Simulation summary

DD-r2SCAN gives Te replacing O in monoclinic HfO2 (O site type: 3 × Hf at mean 2.08 Å, spin polarization 0 μB at q = 0 and 1 μB at q = -1) (remark: from an extrapolated curve; such barriers missed their lab check, and real ones can be far lower) a classical electron capture barrier at charge 0 from the configuration coordinate diagram of 0.00 eV and a Marcus-theory energy barrier to electron capture, initial charge 0 of 0.01 eV.